First-principles data

1. α-cristobalite SiO2(101) with 2.4 OSiMe3 and 2.4 OH per nm², F atom (in CHF2; bonded to C; one of 2 alike) of reacted CF2 (turned into CHF2 (with H from the slab, on C)), coverage 0.61 per nm²: HSE06 ΔSCF on r²SCAN+rVV10 geometries (remark: its lab check passed, but had no case like this; one of several forms of this termination; other products may be lower) core-level F 1s binding energy (from the vacuum level of the adsorbate-free surface, calibrated to one measured line) 692.16 eV